Zr3C2N, (10-10) slab, film thickness ~8 Å, {211}-oriented with respect to the parent cubic axes, B in place of the outermost C / TM / density of states within about 0.2 eV of the Fermi level 0.542 states/eV per atom
Sc6InGa (space group No. 123), neutral Ga vacancy defect (v_Ga), cell size N_atoms = 32 / r2SCAN+SOC (remark: doubtful: the average over energy may be far from the value at the Fermi level itself, and can even change the other way) / density of states within about 0.4 eV of the Fermi level 1.414 states/eV per atom